PBE0 predicts that trigonal V₂HfBaO₈ [No. 164] has a computed widest band gap in the vicinity of the Fermi level of 5.500 eV and a computed HOMO-LUMO energy gap ΔEHL of 5.500 eV.

HSE06+D3 predicts that monoclinic InSb₅Te₉ [No. 8] has a computed lowest direct band-gap energy E_dir of 0.727 eV.